- MoNb (R-3m, No. 166): PBE density of states N(E) averaged over approximately E_F ± 0.2 eV 0.897 states/eV per atom
- A15 AlMo3, +1.2% isotropic strain within the (001) plane: r²SCAN density of states N(E) averaged over approximately E_F ± 0.2 eV 0.445 states/eV per atom, strain energy 6.514 meV atom⁻¹, average in-plane stress (σ_xx + σ_yy)/2 (tensile > 0) 5.802 GPa
- Co7Mn (Cmm2, No. 35), uniaxially strained by +2% along [100]: r²SCAN density of states N(E) averaged over approximately E_F ± 0.2 eV 0.984 states/eV per atom, near-E_F spin polarization -72.18 %, maximum local spin moment 3.380 μB
- Ti5Te4 (I4/m): PBE density of states N(E) averaged over approximately E_F ± 0.2 eV 0.777 states/eV per atom
- CoFeO4, isolated sheet, biaxial strain ε_∥ = +4%: LDA density of states N(E) averaged over approximately E_F ± 0.2 eV 0.770 states/eV per atom, maximum local spin moment 1.710 μB, mean in-plane 2D stress (positive = tensile) 5.863 N/m
- GePbCSn (P3m1, No. 156): revPBE density of states N(E) averaged over approximately E_F ± 0.2 eV 0.317 states/eV per atom
- SbNbTe4, isolated sheet, uniaxial strain of +1% in the sheet plane, transverse to the shortest primitive vector: PBEsol density of states N(E) averaged over approximately E_F ± 0.2 eV 0.626 states/eV per atom, strain energy 0.491 meV atom⁻¹, 2D uniaxial stress σ (positive in tension) 0.381 N/m
- Ta6GaPb (Pm-3): revPBE density of states N(E) averaged over approximately E_F ± 0.2 eV 1.388 states/eV per atom
- NiCu2 (I4/mmm), +1.6% biaxial strain in the (001) plane: LDA (remark: doubtful) density of states N(E) averaged over approximately E_F ± 0.2 eV 0.596 states/eV per atom
- PdPtTe2 (Pmmm), -1.5% uniaxial strain along [001]: SCAN density of states N(E) averaged over approximately E_F ± 0.2 eV 0.145 states/eV per atom
- D019 Ti3Sn (P63/mmc): LAK density of states N(E) averaged over approximately E_F ± 0.2 eV 0.919 states/eV per atom
- SnCdCu2O4 (P-3m1, No. 164), pressure: 4 GPa: PBEsol (remark: doubtful) density of states N(E) averaged over approximately E_F ± 0.2 eV 0.406 states/eV per atom